First-principles data

crystal  theory  remark  result
O-site Cl dopant in amorphous InGaZnO (In/Ga/Zn = 5/1/6)  HSE06 (relaxed in HSE06)  a learned potential made the glass; not checked against measurements; some sites trap no further electrons; some of its traps are shallow in r2SCAN, and may ionise in a larger cell  transition energy E(+1/-1), standard deviation over sites 0.40 eV
O-site F dopant in amorphous InGaZnO (In/Ga/Zn = 2/1/1)  DFT-HSE06  a learned potential made the glass; not checked against measurements; some sites trap no further electrons; some of its traps are shallow in r2SCAN, and may ionise in a larger cell  transition energy E(+1/-1), standard deviation over sites 0.36 eV
oxygen vacancy in amorphous In–Ga–Zn–O (In:Ga:Zn = 3:2:1)  DFT-HSE06  a learned potential made the glass; not checked against measurements; the RPA puts such levels lower in energy; some of its traps are shallow in r2SCAN, and may ionise in a larger cell  transition energy E(+2/0), standard deviation over sites 0.30 eV; transition energy E(+2/0), standard deviation over sites, after any downhill jump in each charge state 0.29 eV; standard deviation among sites of the +2/0 charge transition level, both charge states confined to one site 0.28 eV
oxygen vacancy in amorphous In–Ga–Zn–O (In:Ga:Zn = 3:1:1)  HSE06 (relaxed in HSE06)  a learned potential made the glass; not checked against measurements; the RPA puts such levels lower in energy; leaves out sites that trap nothing; some of its traps are shallow in r2SCAN, and may ionise in a larger cell  transition energy E(+2/0), standard deviation over sites 0.33 eV; transition energy E(+2/0), standard deviation over sites, after any downhill jump in each charge state 0.29 eV; standard deviation among sites of the +2/0 charge transition level, both charge states confined to one site 0.34 eV
Cl-for-O substitution in amorphous In-Zn oxide with 1 In to every 3 Zn  HSE06 (relaxed in HSE06)  a learned potential made the glass; not checked against measurements; some sites trap no further electrons; some of its traps are shallow in r2SCAN, and may ionise in a larger cell  transition energy E(+1/-1), standard deviation over sites 0.41 eV
H at an interstitial site in amorphous Ga-Zn oxide (Ga:Zn = 5:1 at. ratio)  DD-PBE0  a learned potential made the glass; not checked against measurements; some of its traps are shallow in r2SCAN, and may ionise in a larger cell  transition energy E(+1/-1), standard deviation over sites 0.17 eV; transition energy E(+1/-1), standard deviation over sites, after any downhill jump in each charge state 0.17 eV
O vacancy holding two H in amorphous Ga-Zn oxide (Ga:Zn = 1:2)  HSE06 (relaxed in HSE06)  a learned potential made the glass; not checked against measurements; the RPA puts such levels lower in energy  transition energy E(+2/0), standard deviation over sites 0.31 eV; transition energy E(+2/0), standard deviation over sites, after any downhill jump in each charge state 0.28 eV
H_i defect in amorphous In-Ga-Zn oxide, cation ratio In:Ga:Zn = 2:2:1  HISS  a learned potential made the glass; not checked against measurements  standard deviation across defect sites of the +1/-1 thermodynamic transition level (non-hydride configurations excluded at charge -1) 0.27 eV
interstitial H in amorphous InGaZnO4 (cooled at 270 K/ps)  DFT-r2SCAN  a learned potential made the glass; not checked against measurements; the RPA puts such levels lower in energy; some of its traps are shallow in r2SCAN, and may ionise in a larger cell  transition energy E(+1/-1), standard deviation over sites 0.21 eV; transition energy E(+1/-1), standard deviation over sites, after any downhill jump in each charge state 0.20 eV
H at an interstitial site in amorphous In-Zn oxide (In:Zn = 5:1 at. ratio)  DD-PBE0  a learned potential made the glass; not checked against measurements; some of its traps are shallow in r2SCAN, and may ionise in a larger cell  transition energy E(+1/-1), standard deviation over sites 0.22 eV; transition energy E(+1/-1), standard deviation over sites, after any downhill jump in each charge state 0.20 eV
missing oxygen atom in amorphous In-Zn oxide with an In-to-Zn atomic ratio of 1:2  HSE06 (relaxed in HSE06)  a learned potential made the glass; not checked against measurements; the RPA puts such levels lower in energy; leaves out sites that trap nothing; some of its traps are shallow in r2SCAN, and may ionise in a larger cell  transition energy E(+2/0), standard deviation over sites 0.36 eV; standard deviation among sites of the +2/0 charge transition level, both charge states confined to one site 0.43 eV
N on O's site in amorphous In-Ga-Zn oxide (In:Ga:Zn = 5:1:3)  DFT-HSE06  a learned potential made the glass; not checked against measurements, and a related check on crystals missed  transition energy E(+1/-1), standard deviation over sites 0.27 eV; standard deviation σ of the site-resolved (+1/-1) charge-state transition levels referenced to the valence-band maximum 0.24 eV
an O vacancy in amorphous In-Ga-Zn oxide (In:Ga:Zn = 1:1:4)  DFT-r2SCAN  a learned potential made the glass; not checked against measurements; the RPA puts such levels lower in energy; some of its traps are shallow in r2SCAN, and may ionise in a larger cell  transition energy E(+2/0), standard deviation over sites 0.34 eV; transition energy E(+2/0), standard deviation over sites, after any downhill jump in each charge state 0.31 eV; standard deviation among sites of the +2/0 charge transition level, both charge states confined to one site 0.22 eV
O at an interstitial site in amorphous In-Zn oxide (In:Zn = 1:1 at. ratio)  DD-PBE0  a learned potential made the glass; not checked against measurements, and a related check on crystals missed  transition energy E(0/-2), standard deviation over sites 0.13 eV; standard deviation σ of the site-resolved (0/-2) charge-state transition levels referenced to the valence-band maximum 0.14 eV
V_O filled by two H in amorphous In-Ga-Zn-O, In:Ga:Zn = 2:3:1  HSE06 (relaxed in HSE06)  a learned potential made the glass; not checked against measurements; the RPA puts such levels lower in energy  transition energy E(+2/0), standard deviation over sites 0.16 eV; transition energy E(+2/0), standard deviation over sites, after any downhill jump in each charge state 0.20 eV
Cl-for-O substitution in amorphous In-Ga oxide with 2 In to every 1 Ga  HISS  a learned potential made the glass; not checked against measurements; some sites trap no further electrons; some of its traps are shallow in r2SCAN, and may ionise in a larger cell  transition energy E(+1/-1), standard deviation over sites 0.31 eV
H_i in a-In2O3  HSE06 (relaxed in HSE06)  a learned potential made the glass; not checked against measurements; the RPA puts such levels lower in energy; some of its traps are shallow in r2SCAN, and may ionise in a larger cell  transition energy E(+1/-1), standard deviation over sites 0.28 eV; transition energy E(+1/-1), standard deviation over sites, after any downhill jump in each charge state 0.27 eV
an O vacancy holding one H in amorphous In-Ga-Zn oxide (In:Ga:Zn = 2:1:2)  HSE06 (relaxed in HSE06)  a learned potential made the glass; not checked against measurements; the RPA puts such levels lower in energy; leaves out sites that trap nothing; some of its traps are shallow in r2SCAN, and may ionise in a larger cell  transition energy E(+1/-1), standard deviation over sites 0.18 eV; transition energy E(+1/-1), standard deviation over sites, after any downhill jump in each charge state 0.24 eV
oxygen vacancy in amorphous In–Ga–Zn–O (In:Ga:Zn = 1:4:1)  DFT-r2SCAN  a learned potential made the glass; not checked against measurements; the RPA puts such levels lower in energy; some of its traps are shallow in r2SCAN, and may ionise in a larger cell  transition energy E(+2/0), standard deviation over sites 0.34 eV; transition energy E(+2/0), standard deviation over sites, after any downhill jump in each charge state 0.31 eV; standard deviation among sites of the +2/0 charge transition level, both charge states confined to one site 0.34 eV
interstitial H in amorphous In-Ga oxide (In:Ga = 1:2)  DD-PBE0  a learned potential made the glass; not checked against measurements  standard deviation across defect sites of the +1/-1 thermodynamic transition level (non-hydride configurations excluded at charge -1) 0.20 eV
O vacancy holding two H in amorphous Ga-Zn oxide (Ga:Zn = 1:5)  DD-PBE0  a learned potential made the glass; not checked against measurements  transition energy E(+2/0), standard deviation over sites 0.37 eV; transition energy E(+2/0), standard deviation over sites, after any downhill jump in each charge state 0.37 eV
N-for-O substitution in amorphous In-Zn oxide with 1 In to every 5 Zn  HSE06 (relaxed in HSE06)  a learned potential made the glass; not checked against measurements, and a related check on crystals missed  transition energy E(+1/-1), standard deviation over sites 0.20 eV; transition energy E(+1/0), standard deviation over sites 0.32 eV; transition energy E(0/-1), standard deviation over sites 0.14 eV; standard deviation σ of the site-resolved (+1/-1) charge-state transition levels referenced to the valence-band maximum 0.22 eV; standard deviation σ of the site-resolved (+1/0) charge-state transition levels referenced to the valence-band maximum 0.34 eV; standard deviation σ of the site-resolved (0/-1) charge-state transition levels referenced to the valence-band maximum 0.16 eV
H at an interstitial site in amorphous In-Zn oxide (In:Zn = 2:1 at. ratio)  HSE06 (relaxed in HSE06)  a learned potential made the glass; not checked against measurements; the RPA puts such levels lower in energy; some of its traps are shallow in r2SCAN, and may ionise in a larger cell  transition energy E(+1/-1), standard deviation over sites 0.25 eV; transition energy E(+1/-1), standard deviation over sites, after any downhill jump in each charge state 0.24 eV; standard deviation across defect sites of the +1/-1 thermodynamic transition level (non-hydride configurations excluded at charge -1) 0.23 eV
H_i defect in amorphous In-Ga-Zn oxide, cation ratio In:Ga:Zn = 3:1:2  HSE06 (relaxed in HSE06)  a learned potential made the glass; not checked against measurements; the RPA puts such levels lower in energy  standard deviation across defect sites of the +1/-1 thermodynamic transition level (non-hydride configurations excluded at charge -1) 0.20 eV